Simulation summary

Within r²SCAN+rVV10, amorphous P15Ge5Te45Se35 (remark: a learned potential made the glass) is found to have a density of 4.82 g/cm³. Within r²SCAN+rVV10, amorphous 49.6Al2O3·24.8TiO2·20.2HfO2·5.4La2O3 (remark: a learned potential made the glass) is found to have a density of 4.656 g/cm³, a Young's modulus of 146.735 GPa, a mean coordination of the cations of 5.281, a mean bond length of 1.963 Å and a formation energy of -3.353 eV/atom.